Calculated properties

Ga4PN3 (P-43m); DFT (LDA); excess enthalpy over a mechanical mixture of F-43m GaP and F-43m GaN: 208.9 meV per atom
Ga2PN (P-4m2); DFT (r2SCAN) (remark: doubtful: it includes the strain energy of another functional's geometry); excess enthalpy over a mechanical mixture of F-43m GaP and F-43m GaN: 247.2 meV per atom